Calculated properties

Calculations on wurtzite AlN with As on 2.08% of the anion sites (stress-free, Al48N47As cell, uniform polarization reversal through the layered hexagonal structure) with DFT (r2SCAN) (remark: the same calculation in r2SCAN+rVV10 missed its lab check; real films switch at far lower fields) yield an intrinsic coercive field from the maximum slope of the switching path, forward of 32.8 MV/cm and an intrinsic coercive field from max. dE/dP along the path, backward switching of 32.8 MV/cm. Calculations on polar orthorhombic (Pca21) Hf0.5Zr0.5O2 with La on 12.5% of the cation sites and compensating vacancies on 3.12% of the O sites ((001) film with εxx = εyy = +2% in the film plane, one Hf14Zr14La4O62 SQS supercell, homogeneous reversal via space group Pbcm, O atoms traversing the cation planes) with DFT (r2SCAN) (remark: the same calculation in r2SCAN+rVV10 missed its lab check; the polar phase is strongly distorted; includes an atom's hop to another site; real films switch at far lower fields) yield an intrinsic coercive field from the maximum slope of the switching path, forward of 15.2 MV/cm and an intrinsic coercive field from max. dE/dP along the path, backward switching of 31.2 MV/cm. Calculations on wurtzite GaN co-doped with Mg (8.33% of cation sites) and Ta (4.17% of cation sites) (0 GPa, one Ga42Mg4Ta2N48 quasirandom supercell, spatially uniform +P to −P switching through P6_3/mmc) with r2SCAN+rVV10 (remark: this method missed its lab check; real films switch at far lower fields) yield an intrinsic coercive field from the maximum slope of the switching path, forward of 34.2 MV/cm and an intrinsic coercive field from max. dE/dP along the path, backward switching of 35.2 MV/cm. With DFT-LDA, we obtain for polar orthorhombic (Pca21) ZrO2 with Ba on 6.25% of the cation sites and compensating vacancies on 3.12% of the O sites ((001) film at -2% biaxial strain, one quasi-random Zr30Ba2O62 cell, uniform polarization reversal with oxygen crossing the cation planes, through Pbcm) (remark: the same calculation in r2SCAN+rVV10 missed its lab check; real films switch at far lower fields) an intrinsic coercive field from the maximum slope of the switching path, forward of 17.8 MV/cm and an intrinsic coercive field from max. dE/dP along the path, backward switching of 15.6 MV/cm. Calculations on polar orthorhombic (Pca21) HfO2 with Sr on 6.25% of the cation sites and compensating vacancies on 3.12% of the O sites (biaxially strained (0%) (111) film, single Hf30Sr2O62 SQS, coherent polarization reversal by exchange of the polar and nonpolar spacer layers) with DFT-LDA (remark: the same calculation in r2SCAN+rVV10 missed its lab check; real films switch at far lower fields) yield an intrinsic coercive field from the maximum slope of the switching path, forward of 7.4 MV/cm and an intrinsic coercive field from max. dE/dP along the path, backward switching of 4.2 MV/cm. Calculations on polar orthorhombic (Pca21) Hf0.5Zr0.5O2 with Be on 3.12% of the cation sites and compensating vacancies on 1.56% of the O sites ((001) film with εxx = εyy = +2% in the film plane, one Zr16Hf15BeO63 SQS supercell, homogeneous reversal via space group Pbcm, O atoms traversing the cation planes) with DFT (PBEsol) (remark: the same calculation in r2SCAN+rVV10 missed its lab check; real films switch at far lower fields) yield an intrinsic coercive field from the maximum slope of the switching path, forward of 14.7 MV/cm and an intrinsic coercive field from max. dE/dP along the path, backward switching of 14.4 MV/cm.